[HSE06 on r2SCAN geometries] one excess Al atom in amorphous carbon hydrogenated to 36 at.% H, charge +1, Fermi level at mid-gap, mean over cells' lowest sites (remark: not checked against measurements; the glass is a bond-switching model; the glass settled further in some cells; charge or spin leaves the guest in some cells; an electronic state is unsure): solution energy (against a free Al atom) = -1.22 eV